Simulation summary

compound  symmetry  system  method  density of states within about 0.2 eV of the Fermi level [states/eV per atom]  spin polarisation near the Fermi level [%]  largest spin moment on one atom [μB]
PtNiCu3  R3m  +3% biaxial strain in the (0001) plane  DFT (LDA)  0.846  -37.35  0.336